Calculated properties

IrO₂ (space group P4₂/mnm, #136), substitutional lithium on the iridium site, chemical potentials bounded by the elemental phases or spontaneous vacancy formation, competing compounds not considered by PBEsol on r2SCAN geometries (remark: not checked against measurements) => dissolution energy of Li from bulk Li (Ir-rich) -1.61 eV, dissolution energy of Li from bulk Li (O-rich) -4.26 eV
amorphous indium-gallium oxide (1:5 In:Ga), O atom (neighbours Ga at 1.84 Å (which has 4 O), Ga at 1.89 Å (4 O), Ga at 2.24 Å (5 O); 3.41 Å from the defect) at an O vacancy holding one H (charge +1; as H on metal; the missing O was bonded to 3 Ga; nearest metals Ga at 1.8 Å, Ga at 2.0 Å, Ga at 2.1 Å, Ga at 3.1 Å and Ga at 3.6 Å) by HSE06 ΔSCF on r2SCAN geometries (remark: not checked against measurements; a learned potential made the glass; without the cell's charged background, about 0.2 eV higher per unit of positive charge) => ΔEB(O 1s) with respect to the pristine-film O average 0.17 eV
a shorted capacitor of wurtzite AlN (0001) between Ti-ended TiN(111) electrodes, 8 cation planes thick, rock-salt TiN strained to fit the film, abrupt single-domain model, with 1/3 N added for each outermost cation at its top interface, polarized away from the top interface by PBEsol with a finer k-mesh on r2SCAN+rVV10 geometries (remark: not checked against measurements; includes any change in the interface's reconstruction) => formation energy with respect to the stoichiometric interface and N₂ at 0 K, without corrections 0.74 eV per N added
a single Al adatom on Ir(111) under 1.5% of biaxial compression by r2SCAN+rVV10 => distance to the closest Ir atom at the energetically most favorable site 2.44 Å, elevation above the unadsorbed surface's outermost atom at the energetically lowest site 1.89 Å, QTAIM (Bader) charge at the minimum-energy site 1.45 e, adatom local spin magnetic moment, magnitude, by Hirshfeld analysis at the energetically most favorable site 0.00 μ_B, E_hcp − E_fcc -0.064 eV
titanium interstitial in amorphous Ru₇₂B₂₈, seeded in the largest open-volume sites and relaxed, site-averaged by r2SCAN (remark: a learned potential made the glass) => Bader charge of Ti at rest 1.49 e, volume of the Bader basin of Ti at its resting site 8.7 Å^3, magnetic moment of Ti at rest (not at a saddle point) 0 μ_B, relaxed NN distance around Ti 2.39 Å
gaseous EtPO3H2, name: ethylphosphonic acid by G0W0@ωB97X-D3(BJ)//ωB97X-D3(BJ) (remark: not checked against measurements) => EB of occupied level 14 (numbered from the HOMO, degenerate levels grouped) 20.2 eV, EB of occupied level 15 (numbered from the HOMO, degenerate levels grouped) 22.1 eV, EB of occupied level 16 (numbered from the HOMO, degenerate levels grouped) 25.1 eV, EB of occupied level 17 (numbered from the HOMO, degenerate levels grouped) 30.0 eV, EB of occupied level 18 (numbered from the HOMO, degenerate levels grouped) 32.4 eV, EB of occupied level 19 (numbered from the HOMO, degenerate levels grouped) 33.6 eV
earliest transition state on the aqueous H₂O₂ oxidation path of the Ge-Si bond of the SiGe cluster GeH₂(SiH₃)-SiH₃, 6 further explicit waters, etchant at 1 mol/L, multistep oxidation; at this point: Si-O forms by ωB97M-V/SMD//B3LYP-D4 => Ge-Si Wiberg bond order (bond to the leaving group) 0.97, q_IAO(central Ge) 0.04 e, IAO-derived partial atomic charge on the Si being displaced 0.48 e
TiO₂ in the amorphous state, reaction Ti-O + H2S → Ti-SH + H-O of one molecule with one Ti-O bond, product state at one 1.88 Å bond chosen for a low-energy transition state, attacked Ti bonded to 6 O, leaving O bonded to 3 Ti at 94° and 131° to that bond by r2SCAN+rVV10 (remark: a learned potential made the glass; other bonds change too; the attacked bond doesn't fully break) => Ti(attacked)–O(leaving) distance 2.11 Å, internuclear distance r between the attacked titanium and the sulfur of the attacking molecule 2.84 Å, S–H distance (S from the molecule, H the transferred atom) 2.09 Å, O(leaving)–H(transferred) distance 0.99 Å
NF3 adsorbed on hydroxylated wurtzite ZnO(0001), with 5.6 bridging OH per nm², coverage 0.92 per nm², intact by r2SCAN+rVV10 (remark: the slab has an unscreened polarization field; at best metastable, as a reacted form is lower in r2SCAN+rVV10) => surface deformation energy 0.00 eV, molecular deformation energy on adsorption 0.00 eV, adsorbate-surface interaction energy E_int at the adsorbed geometry -0.33 eV, nonlocal dispersion contribution to the adsorption energy -0.19 eV, change in zero-point energy upon adsorption 0.02 eV, highest normal-mode wavenumber of the adsorbate in the harmonic approximation 1026 cm^-1
amorphous gallium-zinc oxide (2:1 Ga:Zn), Ga atom (bonded to 4 O; 3.24 Å from the defect) at interstitial H (charge +1; as a hydroxyl; nearest metals Zn at 2.3 Å, Ga at 2.4 Å, Zn at 2.5 Å, Ga at 2.7 Å and Ga at 3.2 Å) by r2SCAN (remark: such values missed their lab check; a learned potential made the glass; includes a lasting rearrangement of the glass) => C_Q (e²qQ/h) of ⁷¹Ga -15.9 MHz, electric-field-gradient (EFG) asymmetry η 0.21
hydroxylated α-cristobalite SiO₂(101) (single silanols, 4.9 OH/nm²), reaction O-H* + Si3H8 → O-SiH2(SiH3)* + SiH4 (first ligand exchange), simulation cell of area 1.63 nm² by HSE06-D3(BJ)//r2SCAN+rVV10 (remark: not checked against measurements) => energy of adsorption of the unreacted species (exothermic taken as negative) -0.60 eV, net energy change from isolated reactants to isolated products -0.96 eV, energy of reaction ΔEr at the most favourable site studied (reactants and products both separated) -1.01 eV, reaction energy ΔE from non-interacting reactants to adsorbed products, desorption not included -1.25 eV, energy required to desorb the gaseous product 0.29 eV
GaAs, substitutional oxygen on the arsenic site complexed with an arsenic monovacancy, total magnetic moment 1 μB for q = +1 and 0 μB for q = 0, metastable configuration at q = +1 by r2SCAN (remark: one charge is never the lowest (negative U); such energies were too low in their lab check) => vertical PL energy, conduction band electron captured by the defect at q = +1 0.49 eV, Franck-Condon photoionization energy for hole release from charge +1 0.47 eV
inward diffusion of B at the stepped Rh(211) surface, 1.4 B atoms/nm², from its most stable site up to 2.15 Å deep to that 2.15 to 4.3 Å deep by r2SCAN+rVV10 on rescaled rev-vdW-DF2 geometries (remark: not checked against measurements; the slab may have a lower magnetic state) => overall energy barrier without zero-point correction 2.37 eV
Mo single atom + V_Se(top) + V_Se(bottom), nearest pair, in free-standing 1T-HfSe₂ monolayer by RPBE on r2SCAN+rVV10 geometries (remark: not checked against measurements; may not be converged; the empty opening is metastable) => Eb for penetration through the sheet, from the most stable site 1.17 eV
Sn6 adsorbed on single-layer 1T-PtSe₂, most stable configuration found, no reaction with the surface by rev-vdW-DF2 (remark: the same calculation in r2SCAN+rVV10 missed its lab check) => Eb/n relative to isolated adatoms (positive = attractive) 0.97 eV, binding energy of one atom to the rest of the adsorbed cluster, relative to an isolated adatom (positive if bound) 1.33 eV, energy to split into supported clusters of 4 and 2 atoms 1.74 eV, energy to split into supported clusters of 3 and 3 atoms 1.79 eV
oxidation of the Si-Ge bond of SiH(GeH₃)₂-GeH₃, a molecular model of SiGe, by CH₃C(O)OOH with HF in aqueous solution, 3 extra waters included explicitly, relative to the preassociated etchant at 1 M, single-step oxidation path by PBE0-D3(BJ)/SMD//B3LYP-D4 (remark: this method missed its lab check; ωB97M-V's barriers for Ge and SiGe are far above those from measured etch rates) => largest free energy barrier at 25 °C measured from the reactants or any preceding minimum 107.0 kJ/mol, log10 of the pseudo-first-order Eyring rate constant per bond in s⁻¹ at 25 °C and 1 mol/L preassociated etchant -6.0
CoF₂(110), top Co atom (originally bonded to 5 F) carrying 2 hfac (the surface has 2 F fewer), cell area 1.25 nm² by r2SCAN+rVV10 => QTAIM charge of the Co atom 1.51 e, total Bader charge of the ligands -1.48 e, displacement of the Co atom away from the surface 0.21 Å, shortest Co–surface bond length 2.00 Å, remaining surface coordination of the Co atom, ligands excluded 4
Al(CH₃)₃ on Pt(111) by detailed balance with unit sticking on r2SCAN+rVV10//rev-vdW-DF2 (remark: the same calculation in rev-vdW-DF2 missed its lab check on binding energies; a bond is so stretched that an adsorbate may be little more than its pieces) => desorption rate constant at 200 °C, log10(k/s⁻¹) -14.6, desorption rate constant at 300 °C, log10(k/s⁻¹) -8.8, desorption rate constant at 400 °C, log10(k/s⁻¹) -4.8
hydroxylated (001) surface of monoclinic HfO₂ with 7.6 bridging OH groups per nm², surface O atom (bonded to 2 Hf, and to Hf of the adsorbate; 0.1 Å below the adsorbate-free surface's top heavy atom) beside the adsorbed product of the step O-H* + (O)2HfCl2* → (O)3HfCl* + HCl (earlier: HfCl4 binds at O-H and loses Cl as HCl, then the grafted group loses Cl as HCl to another O-H), adsorption density 0.95 nm⁻² by PBEsol ΔSCF on r2SCAN+rVV10 geometries (remark: its lab check passed, but had no case like this; the product may have lower forms) => O 1s binding energy (referenced to the vacuum level of the adsorbate-free surface, calibrated to one measured line) 535.06 eV, O 1s relative binding energy (substrate line set to zero) -0.35 eV
HfSiO₄ (space group I4₁/amd, #141), substitutional aluminum on the silicon site complexed with substitutional nitrogen on the oxygen site, +1 charge state, S = 1/2, symmetry close to C1 by DD-PBE0 on HSE06 geometries (remark: this charge is never the stable one) => spin population summed over all Al atoms 0.00 electrons, spin population summed over all Hf atoms 0.00 electrons, spin population summed over all N atoms 0.84 electrons, spin population summed over all O atoms 0.15 electrons, spin population summed over all Si atoms 0.01 electrons
near-interfacial V_O defect with one F atom added, a-La₂O₃ on a-SiO₂, a-La₂O₃ side of interface 1, d = 0.5 Å by r2SCAN (remark: one site in one model; a nearby site is lower; a lower state of another sort isn't counted; a lower structure may be missing; not checked against measurements) => EB, positive when bound, relative to interstitial F 4.8 Å deep in amorphous SiO₂, EF = E_VBM of amorphous La₂O₃ 4.64 eV
amorphous indium-zinc oxide (1:1 In:Zn), O atom (bonded to 4 In at 2.14 to 2.39 Å), melt-quench model no. 7, without defects by LAK on r2SCAN geometries (remark: such values missed their lab check; a learned potential made the glass) => C_Q(¹⁷O) 2.09 MHz
amorphous In-Ga oxide (In:Ga = 2:1), O atom (bonded to 4 In; 2.38 Å from the defect) at an O vacancy (charge +2; the missing O was bonded to 4 In; nearest metals In at 2.2 Å, In at 2.3 Å, In at 2.3 Å, In at 2.5 Å and In at 3.6 Å) by LAK on r2SCAN geometries (remark: such values missed their lab check; a learned potential made the glass) => C_Q(¹⁷O) -1.76 MHz
polar Pca2₁ HfO₂ with cation-site V and anion-site N fractions of 12.5% and 6.25% respectively, unstressed, disorder represented by a single Hf₂₈V₄O₆₀N₄ quasirandom cell by r2SCAN (remark: not checked against measurements) => mean electronic dielectric constant 5.06